{"formula": "orthorhombic Ge5Sn", "sg": "C222_1, #20", "case": "gallium on the germanium site (site 2 of 4), 1/20 substitution", "xc": "r2SCAN meta-GGA", "density of states within about 0.4 eV of the Fermi level [states/eV per atom]": 0.147}
{"formula": "monoclinic AgAu2CuNi4Pb8", "sg": "C2/m, #12", "xc": "SOGGA", "density of states within about 0.4 eV of the Fermi level [states/eV per atom]": 0.573}
{"formula": "Co4Pt4Ni", "sg": "I4/mmm", "xc": "DFT (PBEsol)", "density of states within about 0.4 eV of the Fermi level [states/eV per atom]": 1.077, "spin polarisation near the Fermi level [%]": -41.59, "largest spin moment on one atom [μB]": 1.839}
{"formula": "SrZnSb2", "sg": "P4/nmm", "case": "Y substituting for Sr, 1 in 8", "xc": "DFT (PBEsol)", "remark": "doubtful", "density of states within about 0.4 eV of the Fermi level [states/eV per atom]": 0.185}